Task: estimate the r²SCAN+rVV10 result for wurtzite-stannite CdCu₂S₄Si(010).
Answer: semilocal electron affinity 3.68 eV and semilocal ionisation energy 5.24 eV

Task: estimate the r²SCAN+rVV10 result for a (10-11) slab of titanium niobium oxide TiNb₃O₆ (R-3).
Answer: semilocal electron affinity 3.96 eV and semilocal ionisation energy 4.67 eV

Task: estimate the r²SCAN+rVV10 result for a (310) slab of potassium lead oxide K₂Pb₂O₃ (I2₁3) (remark: from the mean of two faces 0.3 eV apart; about 1.1 eV more on a face of like energy).
Answer: semilocal electron affinity 1.23 eV and semilocal ionisation energy 3.11 eV

Q: What does r²SCAN+rVV10 give for a (010) slab of cesium yttrium cadmium selenide CsYCdSe₃ (Cmcm)?
A: The semilocal electron affinity is 0.72 eV and the semilocal ionisation energy is 3.31 eV.

Task: estimate the r²SCAN+rVV10 result for the (01-11) surface of hexagonal Y2O2S (P-3m1).
Answer: semilocal electron affinity 2.25 eV and semilocal ionisation energy 5.68 eV

Q: What does r²SCAN+U give for the (010) surface of Zn2WO4 (C2/c)?
A: The semilocal electron affinity is 4.27 eV and the semilocal ionisation energy is 5.74 eV.

Task: estimate the r²SCAN+rVV10 result for OSrTeZn(10-10) (P6₃mc).
Answer: semilocal electron affinity 2.14 eV and semilocal ionisation energy 4.71 eV

Q: What does r²SCAN+rVV10 give for CrGaO₆Te(110) (P4₂nm)?
A: The semilocal electron affinity is 5.13 eV and the semilocal ionisation energy is 7.00 eV.

Q: What does r2SCAN give for N₈Si₆Sr(110) (Imm2)?
A: The semilocal electron affinity is 0.81 eV and the semilocal ionisation energy is 4.52 eV.

Task: estimate the r²SCAN+rVV10 result for a (0001) slab of zirconium molybdenum oxide ZrMo₂O₈ (P-3m1).
Answer: semilocal electron affinity 5.67 eV and semilocal ionisation energy 9.21 eV

Q: What does r²SCAN+rVV10 give for a (010) slab of sodium zinc sulfide Na₂ZnS₂ (Ibam)?
A: The semilocal electron affinity is 1.81 eV and the semilocal ionisation energy is 4.90 eV.

Q: What does r²SCAN+rVV10 give for CdN₂Si(100) (Pna2₁)?
A: The semilocal electron affinity is 3.58 eV and the semilocal ionisation energy is 5.58 eV.